First-principles data

Task: estimate the PBEsol ΔSCF on r²SCAN+rVV10 geometries result for an O atom (in C4H10AlO4; bonded to C and O) of the adsorbed product of the step O-AlMe(OiPr)* + O3 → O-AlMe(OCMe2-OOOH)* (earlier: AlMe2(OiPr) monomer binds at O-H and loses Me as CH4) on α-cristobalite SiO2(101) with 4.9 single silanols per nm² (coverage 0.61 per nm²) (remark: not checked against measurements; the product may have lower forms).
Answer: O 1s binding energy shift relative to O bonded to O in gas-phase O3 -3.07 eV

Q: What does HSE06 ΔSCF on r²SCAN+rVV10 geometries give for an O atom (in CO; bonded to C) of reacted CO (inserted into a surface Si-Si bond) on Si(100)-(2×1), with one OH and one H on each dimer, and every OH on the same side of the row (coverage 0.85 per nm²) (remark: not checked against measurements; other products may be lower; less sure, as electrons probably drifted into a level that the hole pulls down)?
A: The EB(O 1s) − EB(O 1s, O bonded to C in CO gas) is -7.19 eV.

Q: What does RPBE ΔSCF on r²SCAN+rVV10 geometries give for an O atom (bonded to C and Si, and to Ir of the surface) of intact adsorbed SiMe3(OMe) on bare Ir(111) (coverage 0.98 per nm²) (remark: not checked against measurements)?
A: The core-level O 1s binding-energy shift (relative to O bonded to C and Si in gaseous SiMe3(OMe), after adding the adsorbate-free surface's work function) is -0.27 eV.

Task: estimate the PBEsol ΔSCF on r²SCAN+rVV10 geometries result for an O atom (bonded to O, and to Co of the surface) of intact adsorbed O2 on pristine cobalt (0001) substrate (coverage 1.19 per nm²) (remark: not checked against measurements; at best metastable, as a reacted form is lower).
Answer: work-function-corrected O 1s binding energy shift vs. O with 2 bonded H neighbours in H2O vapour (Φ of the adsorbate-free surface added) -4.59 eV